First-principles data

At the mBEEF level, a neutral Al interstitial in ZrTa3Al2C2 (P3m1) (32-atom cell) shows a density of states N(E) averaged over approximately E_F ± 0.4 eV of 0.292 states/eV per atom.
According to DFT (r2SCAN), the (100) surface of BaMg2AuZn (I4mm) (6.7 Å film) has a vacuum work function of 3.13 eV.
According to hybrid DFT (HSE06), the (100) surface of In4GaAs4Sb (Imm2) (8.6 Å film) has a calculated lowest direct bandgap of 1.197 eV.
At the DFT-PBEsol level, the point defect Tl_Al (4-fold site) in Sr2Ag4ZnAl3 (P-4m2) (1/12 substitution) shows a ΔE_sub of 0.27 eV.
At the hybrid DFT (HSE06) level, MgCd4S3TeSe (Pm) shows an energy of mixing ΔE_mix (reference states: MgCd4S3Se2 and MgCd4S3Te2, both in space group R3m) of 1.064 meV/atom.
At the DFT-PBEsol level, Fe4CoNi11 (P4/mmm) shows a unit-cell edge length a of 3.476 Å and a length of lattice vector c of 14.04 Å.
At the rev-vdW-DF2+U+SOC level, HoTl3 (Pm-3m) shows a density of states N(E) averaged over approximately E_F ± 0.2 eV of 0.759 states/eV per atom, a highest spin moment of any atom of 3.881 μ_B and a magnitude of the largest atomic orbital magnetic moment of 2.675 μ_B.
According to DFT-PBEsol, a (110)-oriented HfPdCu surface (I4mm) (thickness t = 7.1 Å) has a vacuum work function of 4.35 eV.
According to DFT-PBEsol, a (010)-oriented Ti6VRh5 surface (Cmmm) (thickness t = 6.4 Å) (remark: doubtful) has a density of states N(E) averaged over approximately E_F ± 0.2 eV of 0.930 states/eV per atom.
According to PBEsol+D3(BJ), the (101) surface of Ba2Zn (I4/mcm) (13.7 Å film) has a density of states N(E) averaged over approximately E_F ± 0.2 eV of 1.344 states/eV per atom.
At the vdW-DF-cx level, a film with its surfaces parallel to the (010) planes of LaIrAl (film thickness ~8 Å, plane indexed on the ordered lattice) shows a calculated electronic band gap of 0.00 eV.
According to DFT (r2SCAN), pyrite-type GeN2 (Pa-3) has a volume of 8.6 Å³/atom.
At the r2SCAN+D3(BJ) level, the point defect I_Se in MgCu2SnSe4 (P-42m) (1/16 substitution) (remark: doubtful: it includes the strain energy of another functional's geometry) shows a ΔE_sub of 0.65 eV.
According to rVV10, NbMo3Se4Te4 (P3m1) has a density of states N(E) averaged over approximately E_F ± 0.4 eV of 0.362 states/eV per atom.
According to hybrid DFT (HSE06), Sr5Ir3O12 (P-62m) has a density of states N(E) averaged over approximately E_F ± 0.4 eV of 0.316 states/eV per atom.
At the HSE12s level, the neutral point defect V_Y (next to 2 P and 3 S) in Y8P3S4 (C2/m) (simulation box of 30 atoms) shows a density of states N(E) averaged over approximately E_F ± 0.4 eV of 0.300 states/eV per atom.